Calculated properties

compound & space group & functional & remark & magnetic moment [μB/atom] \\
\hline
Zr2Au3 & P4/nmm & DFT (PBEsol) & - & 0.00 \\
TlAuTe3 & P2_1/m & r²SCAN+rVV10 & - & 0.00 \\
Sr2RhHfO6 & C2/m & r2SCAN meta-GGA & - & 0.10 \\
cubic magnesium dioxide & - & r2SCAN meta-GGA & - & 0.00 \\
Sr2LaGaO5 & Fmmm & r2SCAN meta-GGA & - & 0.00 \\
Co8Rh15TiS32 & R3m & r2SCAN meta-GGA & - & 0.01 \\
MnFe7(PO4)8 & Pm & r²SCAN+U & the magnetic order is undecided & 0.02 \\
LiFeGeO4 & R3 & HSE06 hybrid DFT & the magnetic order is undecided & 0.00 \\
HfAl8C7 & R-3m & r2SCAN meta-GGA & - & 0.00 \\
CaCu9Ga4 & I4/mcm & r2SCAN meta-GGA & - & 0.00 \\
HfTi2N3 & Immm & DFT (PBEsol) & - & 0.00 \\
Zr2NTe & P6_3/mmc & r2SCAN meta-GGA & - & 0.00 \\
Pb7CrSn8Te16 & P1 & HSEsol & - & 0.13 \\
UFe2Al10 & Cmcm & r2SCAN meta-GGA & the magnetic order is undecided & 0.00 \\
β-cadmium monouranate & - & r2SCAN meta-GGA & - & 0.00 \\
Sc4HfN4 & I4/m & DFT-LDA & - & 0.00 \\
Sc6Sb5Te & C2/m & r²SCAN+rVV10 & - & 0.00 \\
VIn7Ga8Sb16 & I-42m & r²SCAN+rVV10 & - & 0.00 \\
Hf3ZrO8 & P1 & r²SCAN+rVV10 & - & 0.00 \\
PbCu16Cd7Si8Se24S8 & Cm & r²SCANh & - & 0.00 \\
RbCaBi & P4/nmm & r²SCAN+rVV10 & - & 0.00 \\
CsFeAs & P4/nmm & r²SCAN+rVV10 & - & 0.00 \\
Dy2Mn12P7 & P-6 & r²SCAN+rVV10 & 4f moments left out & 0.00 \\
ordered Mg0.5Zn0.5Te & Pmn2_1 & r²SCAN+rVV10 & - & 0.00 \\